ωB97X-D3(BJ) gives the homogeneous gas reaction Pt(CH3)2(CO)2 + SiH2 → Pt(SiH2CH3)(CH3)(CO)2 (bond insertion) a Pt···C distance for the cleaved bond in the product of 3.52 angstrom, a Mayer bond order between the formerly bonded Pt and C atoms in the product of 0.00, a new Pt–Si bond length in the product of 2.37 angstrom, a Mayer bond order (MBO) of the newly formed Pt–Si bond in the product of 0.80, a new Si–C bond length in the product of 1.88 angstrom and a Mayer bond order (MBO) of the newly formed Si–C bond in the product of 1.11.